Calculated properties

We ran ωB97M-V/SMD//B3LYP-D4 on the aqueous cleavage of the Si-O bond of Si(OSiH3)F2-OSiH3 (a cluster model of SiO2) by water (helped by ethylenediamine) (3 further explicit waters, etchant at 1 mol/L, associative path) (remark: this method missed its lab check) and found that its Gibbs free energy of the reactant complex relative to the separated reactants at 25 °C is 26.8 kJ/mol, its Gibbs free energy of the first transition state (Si-O bond formation) relative to the separated reactants at 25 °C is 34.8 kJ/mol, its ΔG for forming the first intermediate, an adduct, from the separate reactants at 25 °C is 22.0 kJ/mol, its G(TS2, 2 H transfers) − G(separated reactants) at 25 °C is 22.5 kJ/mol, its second-intermediate free energy referenced to the free reactants (adduct, 25 °C) is -31.5 kJ/mol and its G(INT3, adduct) − G(separated reactants) at 25 °C is -11.7 kJ/mol.
When the cleavage of the Si-N bond in Si(NH<sub>2</sub>)<sub>2</sub>(OH)-NHSiH<sub>3</sub> (Si3N4 cluster model) by aqueous HF in the presence of H<sub>3</sub>PO<sub>4</sub> (microsolvated by 3 additional H2O, c(preassociated etchant) = 1 mol/L, associative path) is calculated with LC-ωPBE-D3(BJ)/SMD//B3LYP-D4 (remark: this method missed its lab check), the Gibbs free energy of the reactant complex relative to the separated reactants at 25 °C is -0.7 kJ/mol, the ΔG for forming the first intermediate, an adduct, from the separate reactants at 25 °C is -80.2 kJ/mol, the ΔG<sub>TS2</sub> relative to the free reactants (Si-O bond forming, T = 25 °C) is -50.4 kJ/mol, the second-intermediate free energy referenced to the free reactants (adduct, 25 °C) is -69.0 kJ/mol, the G(INT3, adduct) − G(separated reactants) at 25 °C is -109.8 kJ/mol and the Gibbs free energy of the fourth transition state (Si-N bond cleavage) relative to the separated reactants at 25 °C is -78.9 kJ/mol.
When the aqueous cleavage of the Si-O bond of Si(CH3)3-OSi(OH)3 (a cluster model of a silylated oxide or low-k film) by H3PO4 with H3O⁺ (3 extra explicit H2O, [preassociated etchant] = 1 M, direct route, no adduct) is calculated with ωB97M-V/C-PCM//B3LYP-D4 (remark: this method missed its lab check), the Gibbs free energy of the reactant complex relative to the separated reactants at 25 °C is 23.7 kJ/mol, the relative free energy of the TS (Si-O formation, Si-O cleavage and 2 H transfers, separated reactants = 0, 25 °C) is 96.6 kJ/mol and the ΔG of the product complex vs. separated reactants (25 °C) is 17.4 kJ/mol.
When the breaking of the silicon–silicon bond in Si(GeH<sub>3</sub>)(SiH<sub>3</sub>)(OH)-SiH<sub>3</sub> (a molecular model of SiGe) by the OH⁻ ion in water (microsolvated by 3 extra waters, 1 mol/L etchant, associative route) is calculated with r2SCAN-D4/SMD//B3LYP-D4 (remark: this method missed its lab check), the Gibbs free energy of the reactant complex relative to the separated reactants at 25 °C is -19.8 kJ/mol, the Gibbs free energy of the first transition state (Si-O bond formation) relative to the separated reactants at 25 °C is 37.9 kJ/mol, the ΔG for forming the first intermediate, an adduct, from the separate reactants at 25 °C is 3.5 kJ/mol, the ΔG‡ of TS2 (Si–Si scission, 25 °C) measured from the separated reactants is 33.5 kJ/mol, the ΔG(IM2) relative to isolated reactants (bond cleaved, new group on central atom, T = 25 °C) is 5.9 kJ/mol and the free energy of the third activated complex (H transfer) relative to the sum of the individual reactant free energies at 25 °C is -3.1 kJ/mol.
When the aqueous cleavage of the Si-Ge bond of SiH2(OH)-Ge(GeH3)3 (a cluster model of SiGe) by OH⁻ (3 further explicit waters, etchant at 1 mol/L, associative path) is calculated with LC-ωPBE-D3(BJ)/SMD//B3LYP-D4 (remark: this method missed its lab check), the Gibbs free energy of the reactant complex relative to the separated reactants at 25 °C is -8.0 kJ/mol, the Gibbs free energy of the first transition state (Si-O bond formation) relative to the separated reactants at 25 °C is 48.1 kJ/mol, the ΔG for forming the first intermediate, an adduct, from the separate reactants at 25 °C is 17.5 kJ/mol, the Gibbs free energy change ΔG on going from the separated reactants to the second TS (Si–Ge scission) at 25 °C is 34.0 kJ/mol, the ΔG(IM2) relative to isolated reactants (bond cleaved, new group on central atom, T = 25 °C) is -24.0 kJ/mol and the free energy of the third activated complex (H transfer) relative to the sum of the individual reactant free energies at 25 °C is -2.6 kJ/mol.
We ran PBE0-D3(BJ)/SMD//B3LYP-D4 on the aqueous cleavage of the B-O bond of B(OH)2-OSi(OH)3 (a cluster model of borosilicate glass) by HF with HCl (microsolvated by 3 additional H2O, c(preassociated etchant) = 1 mol/L, associative path) (remark: this method missed its lab check) and found that its Gibbs free energy of the reactant complex relative to the separated reactants at 25 °C is 17.7 kJ/mol, its Gibbs free energy of the first transition state (B-F bond formation and H transfer) relative to the separated reactants at 25 °C is 36.5 kJ/mol, its ΔG for forming the first intermediate, an adduct, from the separate reactants at 25 °C is 24.3 kJ/mol, its second-intermediate free energy referenced to the free reactants (adduct, 25 °C) is 25.2 kJ/mol, its Gibbs free energy change from the isolated reactants to transition state 3 (boron–oxygen bond scission) at 25 °C is 32.2 kJ/mol and its ΔG of the product complex vs. separated reactants (25 °C) is 10.6 kJ/mol.
We ran r2SCAN-D4/SMD//B3LYP-D4 on the aqueous cleavage of the Si-N bond of Si(NH2)3-N(SiH3)2 (a cluster model of silicon nitride) by H2O2 (keeping its O-O bond) (3 further explicit waters, etchant at 1 mol/L) (remark: this method missed its lab check) and found that its Gibbs free energy of the reactant complex relative to the separated reactants at 25 °C is 4.1 kJ/mol and its ΔG of the product complex vs. separated reactants (25 °C) is -39.9 kJ/mol.
When the reaction of ScF<sub>2</sub>(H<sub>2</sub>O)–OSc(OH)<sub>2</sub>(H<sub>2</sub>O) (model compound for Sc<sub>2</sub>O<sub>3</sub>) with HF and the H<sub>3</sub>O⁺ ion that cleaves the Sc–O linkage in water (3 extra explicit H2O, [preassociated etchant] = 1 M, via initial coordination of the entering group to the metal) is calculated with PBE0-D3(BJ)/SMD//B3LYP-D4 (remark: this method missed its lab check; includes the metal's uptake of water; the metal may hold too few waters; forms with a further bridge, which can be much lower, were left out), the Gibbs free energy of the reactant complex relative to the separated reactants at 25 °C is -126.2 kJ/mol, the Gibbs free energy of the first transition state (Sc-F bond formation) relative to the separated reactants at 25 °C is -113.2 kJ/mol, the G<sub>rel</sub> of the intermediate after coordination of a new non-water ligand to the metal and before bond cleavage (25 °C, reference: separated reactants) is -162.0 kJ/mol, the Gibbs free energy change ΔG on going from the separated reactants to the second TS (Sc–O scission) at 25 °C is -123.1 kJ/mol and the ΔG of the product complex vs. separated reactants (25 °C) is -139.4 kJ/mol.
We ran LC-ωPBE-D3(BJ)/SMD//B3LYP-D4 on the aqueous cleavage of the Si-C bond of Si(OH)3-C≡CH (a cluster model of a low-k film, as made or after a plasma) by F⁻ (microsolvated by 3 extra waters, 1 mol/L etchant, associative route) (remark: this method missed its lab check) and found that its Gibbs free energy of the reactant complex relative to the separated reactants at 25 °C is 12.6 kJ/mol, its Gibbs free energy of the first transition state (Si-F bond formation) relative to the separated reactants at 25 °C is 38.9 kJ/mol, its ΔG for forming the first intermediate, an adduct, from the separate reactants at 25 °C is 20.0 kJ/mol, its Gibbs energy of the second transition state relative to the separated reactants (Si-C breaks, 25 °C) is 64.2 kJ/mol, its ΔG(IM2) relative to isolated reactants (bond cleaved, new group on central atom, T = 25 °C) is 36.9 kJ/mol and its free energy of the third transition state (2 hydrogen transfers) relative to the isolated reactants at 25 °C is 45.5 kJ/mol.
When H<sub>2</sub>O<sub>2</sub>-mediated cleavage of the Zr–N bond in aqueous solution (O–O bond preserved, oxidised zirconium nitride surface modelled as a Zr(OH)<sub>3</sub>-NHZr(OH)<sub>3</sub> cluster) (3 additional explicit H₂O, etchant at 1 mol L⁻¹, path starting with binding of the new group at the metal center) is calculated with ωB97M-V/C-PCM//B3LYP-D4 (remark: this method missed its lab check; includes the metal's uptake of water; the metal may hold too few waters; forms with a further bridge, which can be much lower, were left out), the Gibbs free energy of the reactant complex relative to the separated reactants at 25 °C is -177.7 kJ/mol, the Gibbs free energy of the first intermediate (bond intact, new non-water ligand on the metal) relative to the separated reactants at 25 °C is -202.3 kJ/mol, the G(TS2, 2 H transfers) − G(separated reactants) at 25 °C is -130.8 kJ/mol, the ΔG of the second intermediate vs. separated reactants (bond intact, new ligand other than H2O on the metal, 25 °C) is -201.6 kJ/mol, the Gibbs free energy at 25 °C of the 3rd intermediate (bond uncleaved, newly coordinated non-aqua ligand on the metal) minus that of the isolated reactants is -194.8 kJ/mol and the ΔG of the product complex vs. separated reactants (25 °C) is -238.5 kJ/mol.
When the cleavage of the Ge–O bond by HCl in water for the Ge(OH)<sub>2</sub>F-OSiH<sub>3</sub> cluster model of oxidized SiGe (microsolvated by 3 additional H2O, c(preassociated etchant) = 1 mol/L, associative path) is calculated with ωB97M-V/SMD//B3LYP-D4 (remark: this method missed its lab check), the Gibbs free energy of the reactant complex relative to the separated reactants at 25 °C is 19.2 kJ/mol, the Gibbs free energy of the first transition state (Ge-Cl bond formation) relative to the separated reactants at 25 °C is 21.0 kJ/mol, the ΔG for forming the first intermediate, an adduct, from the separate reactants at 25 °C is 3.4 kJ/mol, the second-intermediate free energy referenced to the free reactants (adduct, 25 °C) is 17.9 kJ/mol, the Gibbs free energy change from the isolated reactants to transition state 3 (germanium–oxygen bond scission) at 25 °C is 26.5 kJ/mol and the ΔG of the product complex vs. separated reactants (25 °C) is 19.0 kJ/mol.
We ran ωB97M-V/SMD//B3LYP-D4 on the reaction of HF<sub>2</sub>⁻(aq) with the low-k SiOCH model cluster SiF<sub>3</sub>-CH<sub>3</sub> that cleaves the Si–C bond (microsolvated by 3 extra waters, 1 mol/L etchant, associative route) (remark: this method missed its lab check) and found that its Gibbs free energy of the reactant complex relative to the separated reactants at 25 °C is 27.1 kJ/mol, its Gibbs free energy of the first transition state (Si-F bond formation) relative to the separated reactants at 25 °C is 29.3 kJ/mol, its ΔG for forming the first intermediate, an adduct, from the separate reactants at 25 °C is 7.7 kJ/mol, its relative Gibbs energy of TS2 (Si-F formation and H transfer, 25 °C, separated reactants = 0) is 31.2 kJ/mol, its second-intermediate free energy referenced to the free reactants (adduct, 25 °C) is 29.8 kJ/mol and its Gibbs energy of the third transition state relative to the separated reactants (Si-C breaks and 2 H transfers, 25 °C) is 107.1 kJ/mol.